DFT results

At the PBEsol on HSE06 geometries level, a Fe dopant on a Si site in alpha-quartz SiO2 (charge -1, spin 5/2, about C2 symmetry, nucleus: O with 1 Si at 1.58 Å and 1 Fe at 1.84 Å, 1.84 Å from the atom with the most spin, mean of 2 alike) shows an isotropic part of the ¹⁷O hyperfine tensor of -14.8 MHz, a ¹⁷O anisotropic hfi parameter (A∥ − a)/2 of -1.79 MHz, a ¹⁷O quadrupole coupling constant of -3.02 MHz and a net spin within the atom's Voronoi cell of 0.212 electrons.

According to RPBE at r2SCAN's lattice, the Ge-C pair (Ge_Al–C_O) in alpha-Al2O3 (charge -1, C1 symmetry, local vibrational mode: the 2nd highest of 2) (remark: its lab check passed, but had no case like this) has a harmonic frequency of 948 1/cm.

According to r2SCAN-D4//ωB97X-D3(BJ), the gas-phase dissociative ionization e⁻ + SiCl(OH)2 → SiCl(OH)⁺ + OH + 2 e⁻ (remark: not checked against measurements) has a thermodynamic energy threshold E_thr at 0 K of 12.77 eV.

According to one-shot HSE06 on r2SCAN+rVV10 orbitals and geometries, a free-standing (100) slab of polar orthorhombic (Pca21) Hf0.5Zr0.5O2 with 6 cation layers (polar axis c, Hf and Zr in alternate planes, 1×2 cell, bare, doped with 1 Si for Hf per 51 Å² cell, dopants in the outermost cation layer at the face with the lower vacuum level before doping) (remark: not checked against measurements; the doped film is only metastable; the k-mesh can miss a band edge) has an ionisation energy (face with the higher vacuum level before doping) of 8.36 eV, an ionisation energy (face with the lower vacuum level before doping) of 8.10 eV, an electron affinity (face with the higher vacuum level before doping) of 3.01 eV, an electron affinity (face with the lower vacuum level before doping) of 2.76 eV and a computed E_gap (counting any surface states) of 5.35 eV.

According to ωB97M-V/SMD//B3LYP-D4, Si-H cleavage by HF2⁻(aq) in SiH(SiH3)2-H (cluster model for Si) (explicit solvation by 3 further H2O, 1 mol dm⁻³ etchant, by an associative mechanism) (remark: this method missed its lab check) has an electronic energy ΔE of the prereaction complex referenced to the free reactants of -19.9 kJ/mol, an electronic energy of the first saddle point (Si–F bond making with 2 H transfers) relative to the separated-reactant asymptote of 16.0 kJ/mol, an electronic energy of the adduct intermediate relative to the separated reactants of 8.5 kJ/mol, an electronic energy change from the separated reactants to the second transition state, in which the Si–H bond is cleaved and H is transferred of 26.1 kJ/mol and an electronic energy change from the isolated reactants to the product complex of -78.8 kJ/mol.

At the LC-ωPBE-D3(BJ)/SMD//B3LYP-D4 level, the aqueous cleavage of the Si-Si bond of Si(SiH3)F2-SiH3 (a cluster model of silicon) by HF with acetic acid (3 further explicit waters, etchant at 1 mol/L, its parts already together, associative path) (remark: this method missed its lab check) shows a ΔG of the reactant complex vs. separated reactants (25 °C) of 18.7 kJ/mol, a G_rel of the 1st TS (Si–F formation with 2-fold H transfer, 25 °C, separated reactants as reference) of 22.0 kJ/mol, a Gibbs free energy of the first intermediate (adduct) relative to the separated reactants at 25 °C of 8.9 kJ/mol, a Gibbs energy of the 2nd intermediate with respect to the infinitely separated reactants at 25 °C (bond ruptured, new group attached to the centre) of 89.7 kJ/mol and a Gibbs free energy of the product complex relative to the separated reactants at 25 °C of -98.3 kJ/mol.

According to ωB97X-D3(BJ), gaseous Me2CO⁺ (doublet, cation of: acetone) has a minimum C-H bond length of 1.087 Å, a longest C–H bond length of 1.095 Å, a length of the C-C bond of 1.517 Å and an internuclear distance of the C–O bond of 1.204 Å.

According to LAK, the Y_Al substitution in the TiN(001)/amorphous Al2O3/TiN(001) sandwich containing 5.2 extra O per nm² (3.6 Å from the electrode's outer plane at interface 1, in the amorphous Al2O3, at a site bonded to 1 N + 5 O, 8.6×10¹³ per cm²) (remark: one site in one model; the defect moves or rebonds away from this site) has a ΔN_Bader of the electrode due to the defect (positive for electrons gained) of -0.15 and a net atomic charge of Y from Bader analysis of 2.31 e.